Calculated properties

With DFT (r2SCAN), we obtain for orthorhombic Pu2NiKS4 (Cmcm) an avg. Bader charge (K) of 0.83 e, an avg. Bader charge (Ni) of 0.45 e, an avg. Bader charge (Pu) of 1.76 e and an avg. Bader charge (S) of -1.20 e. Calculations on Y2Pt3GaGe4 (P-4m2) with DFT (r2SCAN) yield an avg. Bader charge (Y) of 1.80 e, an avg. Bader charge (Pt) of -1.36 e, an avg. Bader charge (Ga) of 0.30 e and an avg. Bader charge (Ge) of 0.04 e. With DFT (r2SCAN), we obtain for tetragonal Pd4ZrHf2Sb4 (I-42m) an avg. Bader charge (Hf) of 1.75 e, an avg. Bader charge (Zr) of 1.70 e, an avg. Bader charge (Pd) of -1.03 e and an avg. Bader charge (Sb) of -0.27 e. With DFT (r2SCAN), we obtain for tetragonal PtCo (P4/nmm) an avg. Bader charge (Co) of 0.31 e and an avg. Bader charge (Pt) of -0.31 e. Calculations on orthorhombic Rh2NiS4 (Imma) with DFT (r2SCAN) yield an avg. Bader charge (Ni) of 0.69 e, an avg. Bader charge (Rh) of 0.49 e and an avg. Bader charge (S) of -0.42 e. Calculations on Ba2Cu2USe5 (C2/m) with r2SCAN+rVV10 yield an avg. Bader charge (Ba) of 1.44 e, an avg. Bader charge (Cu) of 0.35 e, an avg. Bader charge (U) of 1.91 e and an avg. Bader charge (Se) of -1.10 e. With r2SCAN+rVV10, we obtain for Ba4SiP4 (P-43n) an avg. Bader charge (Ba) of 1.34 e, an avg. Bader charge (Si) of 1.67 e and an avg. Bader charge (P) of -1.76 e. With r2SCAN+rVV10, we obtain for triclinic C10H12MoO2S4 (P-1) an avg. Bader charge (Mo) of 1.46 e, an avg. Bader charge (H) of 0.05 e, an avg. Bader charge (C) of 0.10 e, an avg. Bader charge (O) of -1.19 e and an avg. Bader charge (S) of -0.15 e. With r2SCAN+rVV10, we obtain for monoclinic C8H12HgN2S2 (C2/c) an avg. Bader charge (N) of -1.11 e, an avg. Bader charge (H) of 0.16 e, an avg. Bader charge (Hg) of 0.59 e, an avg. Bader charge (C) of 0.03 e and an avg. Bader charge (S) of -0.27 e. Calculations on orthorhombic Li2GeO3 (Cmc21) with DFT (r2SCAN) yield an avg. Bader charge (Li) of 0.90 e, an avg. Bader charge (Ge) of 2.42 e and an avg. Bader charge (O) of -1.41 e. Calculations on monoclinic Pd4Sr4O11 (Pm) with DFT (r2SCAN) yield an avg. Bader charge (Sr) of 1.62 e, an avg. Bader charge (Pd) of 1.27 e and an avg. Bader charge (O) of -1.05 e. With DFT (r2SCAN), we obtain for Eu3Pt2 (R-3) an avg. Bader charge (Eu) of 1.16 e and an avg. Bader charge (Pt) of -1.74 e. Calculations on tetragonal Ga4Zn2Ta (I4/mmm) with DFT (r2SCAN) yield an avg. Bader charge (Ta) of 0.77 e, an avg. Bader charge (Zn) of -0.04 e and an avg. Bader charge (Ga) of -0.17 e. Calculations on hexagonal Pd6La2P3 (P-62m) with DFT (r2SCAN) yield an avg. Bader charge (La) of 1.65 e, an avg. Bader charge (Pd) of -0.30 e and an avg. Bader charge (P) of -0.50 e. With r2SCAN+rVV10, we obtain for tetragonal Fr4PoSe (P4/mmm) an avg. Bader charge (Fr) of 0.72 e, an avg. Bader charge (Po) of -1.40 e and an avg. Bader charge (Se) of -1.48 e. With DFT (r2SCAN), we obtain for RbPbPO4 (P21/m) an avg. Bader charge (Rb) of 0.89 e, an avg. Bader charge (Pb) of 1.42 e, an avg. Bader charge (P) of 3.84 e and an avg. Bader charge (O) of -1.54 e.